crystal & space group & theory & result \\
\hline
HfPd$_{4}$Zn$_{2}$Sn intermetallic & P4/mmm, tetragonal & DFT-r2SCAN & plasma frequency 5.31 eV; rms Fermi velocity 5.96 ×10⁵ m/s; resistivity times mean free path 11.8 ×10⁻¹⁶ Ω m²; lowest plasma frequency 4.53 eV; highest plasma frequency 5.66 eV; resistivity times mean free path along best axis 10.7 ×10⁻¹⁶ Ω m² \\
vanadium iridium germanide (V$_{12}$IrGe$_{3}$) & Pmmm, orthorhombic & DFT-r2SCAN & bulk modulus 211 GPa \\